formula & symmetry & functional & remark & average electron effective mass [m_e] \\
\hline
Ca2ScNbO6 & P4/mmm & DFT-r2SCAN & doubtful & 0.45 \\